Computed values

| Crystal | Symmetry | Case | Theory | Remark | Result |
|---|---|---|---|---|---|
| PbTeO3 | P21/c | - | DD-r²SCANH | - | calculated energy band gap 4.6 eV |
| SnHgSe2 | Cm, no. 8 | - | hybrid DFT (HSE06) | - | calculated energy band gap 0.0 eV |
| Hf5Ru3 | P4/mmm, no. 123 | cell parameters taken from Ti5Ru3 | DFT (PBEsol) | - | bulk modulus B_0 347 GPa |
| Hf2NbVN4 | P-1, no. 2 | P-1 chemical order, 80% hetero-pairs | r²SCAN+SOC | doubtful: it includes the strain energy of another functional's geometry | formation energy -1.6 eV per atom |
| AgCuBi | I4/mmm, no. 139 | -2.4% uniaxial strain parallel to [100] | SCAN+rVV10 | - | density of electronic states g(E) within roughly 0.2 eV on either side of the Fermi level 0.397 states/eV per atom; strain energy 2.842 meV/atom; uniaxial tensile stress (negative in compression) -1.657 GPa |
| C2H4As4 | Cc, no. 9 | - | rVV10 | - | V/N 16 Å^3/atom |
| CoIn3 | P42/mnm | +1.6% biaxial strain in the (100) plane, other dimensions held | DFT-LDA | - | density of electronic states g(E) within roughly 0.4 eV on either side of the Fermi level 0.512 states/eV per atom |
| Al2S3 | I41md, no. 109 | cell parameters taken from Al2Se3 | TASK | doubtful | hole conductivity effective mass (directional harmonic mean) 1.413 m0 |
| Ag2B2SSe3 | P1, no. 1 | P1 chemical order, 42% hetero-pairs | hybrid DFT (HSE06) | - | theoretical density 5.767 g/cc; average nearest-neighbor distance ⟨d_NN⟩ 2.156 Å; lattice parameter a 5.702 Å; b 6.010 Å; c-axis length 9.983 Å |
| Cu2TlIn5P4S4 | I-42m, no. 121 | - | MACE-MPA-0 (machine-learned potential) | without LO-TO splitting | maximum zone-center phonon frequency (no LO-TO splitting) 314 cm^-1 |
| NiAlF6 | R-3, no. 148 | - | DFT (r2SCAN) | - | theoretical density 3.831 g/cc; average nearest-neighbor distance ⟨d_NN⟩ 1.817 Å; lattice parameter a 4.842 Å; c-axis length 12.79 Å; average nearest-neighbor distance at the 6-coordinate Ni site 1.896 Å |
| Ta5Al | Cmmm, no. 65 | - | EAM (force field) | doubtful: it relaxed to a cell whose proportions differ from the given one's by over 8% | V/N 18 Å^3/atom |